Computed values

orthorhombic Na3PSe4 in Pmn21, #31 by PET-MAD-S 1.6 (machine-learned potential) -> lowest Γ-point phonon frequency excluding acoustic modes (imaginary reported as negative) 15.45 cm^-1